DFT results

Calculations on the reaction Mo(PhEt)2* → Mo(cyclo[C(CHCH3)CHCHCHCHCH])(PhEt)* + H* on Mo(321) (PhEt: ethylbenzene) with harmonic transition-state theory on optB88-vdW//rev-vdW-DF2 (remark: the same calculation in rev-vdW-DF2 missed its lab check on barriers; close to its periodic image, so may depend on the cell's size) yield a base-10 logarithm of the per-site reverse rate constant in s⁻¹ at 300 °C and unit coverages of 2.9.